Within r²SCAN with HSE06's edges, Sr2YNbO6 [P21/c] is found to have an electron Schottky barrier height ΦBn at the interface with Al(001) from r2SCAN with HSE06 band edges of 0.57 eV and a hole Schottky barrier at the interface with aluminum (001) from r2SCAN using HSE06 band edges of 4.33 eV.